Calculated properties

| Formula | System | Theory | Remark | ΔE_B(Ga 2p3/2) relative to the substrate line [eV] | Initial-state contribution to the Ga 2p3/2 core-level shift relative to the substrate peak [eV] | Core-hole screening contribution to the Ga 2p3/2 BE shift relative to the substrate signal [eV] |
|---|---|---|---|---|---|---|
| amorphous InGaZnO4 with 6.9 OH groups/nm² | surface Ga atom (bonded to 3 O, and to N of the adsorbate; 1.2 Å below the adsorbate-free surface's top heavy atom) beside the adsorbed product of the step O-Zr(NEtMe)3* + H2O → O-Zr(NEtMe)2(OH)* + HNEtMe (earlier: Zr(NEtMe)4 binds at O-H and loses NEtMe as HNEtMe), 0.86 nm⁻² coverage | r2SCAN ΔSCF on r2SCAN+rVV10 geometries | its lab check passed, but had no case like this; one small patch, and a learned potential made the glass; the surface is metastable, as it has a lower form; the product may have lower forms | 0.34 | 0.28 | 0.06 |
| bare β-Ga2O3(010) | surface Ga atom (bonded to 6 O; 1.5 Å below the surface's top heavy atom; one of 4 alike) | r2SCAN ΔSCF on r2SCAN+rVV10 geometries | its lab check passed, but had no case like this; the surface is metastable, as it has a lower form | -0.01 | -0.11 | 0.10 |